Calculations on Mo2PtSe6 (space group C2/m) with vdW-DF2 (remark: doubtful: it includes the strain energy of another functional's geometry) yield a formation energy of -0.26 eV per atom.
With optB88-vdW, we obtain for a Ta-on-Hf substitution (Ta_Hf) (next to 6 Se) in Hf2SnSe4Te2 (space group P3m1, #156) (1 in 8) a density of states within about 0.4 eV of the Fermi level of 0.291 states/eV per atom.
Calculations on a (100)-oriented surface of ordered Ge0.8Si0.2 (space group C2/m, #12) (17.2 Å film, hydrogen-capped) with rev-vdW-DF2 yield a theoretical band gap of 0.68 eV. As measured, bulk Ge0.8Si0.2 (alloy, Fd-3m) has a band gap of 0.86 eV (single crystal).
With PBEsol, we obtain for the (11-20) surface of Sr2Ag6In (space group P-3m1) (12.3 Å film) a density of states within about 0.2 eV of the Fermi level of 0.472 states/eV per atom.
Calculations on Ca2Ir4ZnGe3 (space group P-4m2, #115) with HSE06 yield a density of states within about 0.4 eV of the Fermi level of 0.291 states/eV per atom.
With HSE06, we obtain for a Ge-on-Si substitution (Ge_Si) (next to 6 Fe, 1 Mn and 6 Si) in MnFe3Si4 (space group R3, #146) (1 in 16) a density of states within about 0.4 eV of the Fermi level of 0.176 states/eV per atom, a spin polarisation near the Fermi level of 35.91 %, a net spin moment of the cell of 35.97 μB and a largest spin moment on one atom of 3.305 μB.
Calculations on a (110)-oriented surface of GaGe2Bi (space group I-42d, #122) (10.6 Å film) with WC (remark: doubtful: it includes the strain energy of another functional's geometry) yield a surface energy of 0.65 J/m².
Calculations on a neutral Ge antisite on the Fe site (Ge_Fe) (next to 1 Co, 9 Fe and 4 Ge) in Fe4CoGe2 (space group R-3m, #166) (28-atom cell) with r2SCAN yield a mean outward shift of the defect site's first shell of neighbours of 0.025 Å and a largest shift of a host atom of 0.283 Å.
Calculations on ordered In0.5Ga0.5S (space group P21/m, #11) with HSE06 yield a lattice constant a of 6.930 Å, a lattice constant b of 3.720 Å, a lattice constant c of 9.585 Å, a density of 3.544 g/cm³, a mean distance to the nearest neighbour of 2.373 Å and a β of the conventional cell of 109.4 °.
Calculations on ordered Cs0.5Rb1.5TlCl5 (space group Pmm2, #25) with TASK (remark: doubtful) yield a hole mass (harmonic mean over directions) of 2.242 m_e.
Calculations on an In-on-Tl substitution (In_Tl) in CaTl2O4 (space group Cmcm, #63) (1 in 12) with SevenNet-l3i5 (machine-learned potential) yield a substitution energy of -2.28 eV.
Calculations on Sc2Co2Zn (space group Immm, #71) with PBEsol (remark: without LO-TO splitting) yield a highest zone-center phonon of 277 cm⁻¹.
With LDA, we obtain for the (001) surface of CoNi2Sn4 (space group C2/m) (10.0 Å film) a work function of 4.34 eV.
Calculations on SrPb4S5 (space group Immm, #71) with PET-OMat-S (machine-learned potential) yield an elastic Debye temperature of 224.5 K.
Calculations on an Y-on-Ca substitution (Y_Ca) in LiCaCl3 (space group R3c, #161) (1 in 6) with HSE06 yield a lattice constant a of 6.721 Å, a lattice constant c of 18.17 Å, a mean distance from the doped site to its 6 nearest neighbours of 2.754 Å and a change in volume per atom of 0.002 %.
With B3PW91, we obtain for a Ta-on-As substitution (Ta_As) (6-fold site) in α-arsenic(III) telluride (1 in 12) (remark: doubtful) a theoretical widest gap near the Fermi level of 0.763 eV and a theoretical gap between filled and empty levels of 0.763 eV. As measured, undoped As2Te3 (C2/m) has a band gap of 1.0 eV (298 K).
Calculations on SrTiSn3 (space group P63/mmc, #194) with PBEsol yield a density of states within about 0.2 eV of the Fermi level of 0.657 states/eV per atom, a shear modulus (Hill average) of 27.72 GPa, a Young's modulus (Hill average) of 72.40 GPa, an elastic constant C11 of 104.5 GPa, an elastic constant C12 of 56.21 GPa and an elastic constant C13 of 37.68 GPa.
Calculations on a (010)-oriented surface of HfSn2GeO8 (space group Immm, #71) (10.0 Å film) with PBEsol yield a theoretical smallest direct gap of 0.994 eV.
With OFR2, we obtain for a (0001)-oriented surface of La2Pd6P (space group R-3m, #166) (17.0 Å film) a density of states within about 0.2 eV of the Fermi level of 0.496 states/eV per atom.
With PBEsol, we obtain for a (001)-oriented surface of ZrBi (space group P4/nmm, #129) (18.8 Å film) a surface energy of 0.33 J/m².
With r2SCAN, we obtain for the (010) surface of Sr2IrGe (space group Amm2) (11.8 Å film) a density of states within about 0.2 eV of the Fermi level of 0.613 states/eV per atom.
Calculations on Rh4CuZnGa2 (space group P4/mmm, #123) with r2SCAN yield a density of states within about 0.4 eV of the Fermi level of 0.587 states/eV per atom.
Calculations on a Pd-on-Au substitution (Pd_Au) (6-fold site) in Ca2Au9Sn (space group C2/m, #12) (1 in 27) with HSEsol yield a density of states within about 0.4 eV of the Fermi level of 0.275 states/eV per atom.
With mTASK, we obtain for ordered AlAs0.4P0.4Sb0.2 (space group Imm2, #44) a hole mass (harmonic mean over directions) of 0.356 m_e.